Simulation summary

Compound, Space group, System, Theory, Result
Si₂Ti, "P3₂12, No. 153", "Pb atom occupying a Ti lattice site (PbTi), substituted fraction x = 1/9", r2SCAN, unit-cell parameter a 4.782 Å; c-axis lattice parameter 6.645 Å; average distance from the dopant site to its 10 nearest neighbors 2.912 Å; atomic volume change ΔΩ/Ω_0 4.592 %
Au₃In₄, "I4̄3d, No. 220", "Ag atom occupying an Au lattice site (AgAu), substituted fraction x = 1/12", r2SCAN, unit-cell parameter a 8.473 Å; average distance from the dopant site to its 8 nearest neighbors 2.964 Å; atomic volume change ΔΩ/Ω_0 0.215 %
Cu2HgSnS4, Pmn21, "As substituting for S (site 3 of 3), 12.5% As", r2SCAN, unit-cell parameter a 7.925 Å; unit-cell edge length b 6.740 Å; c-axis lattice parameter 6.487 Å; average distance from the dopant site to its 4 nearest neighbors 2.448 Å; atomic volume change ΔΩ/Ω_0 1.515 %
Br₆MnNa₂Pb, "R3, No. 146", -, HSE06, unit-cell parameter a 7.352 Å; c-axis lattice parameter 19.78 Å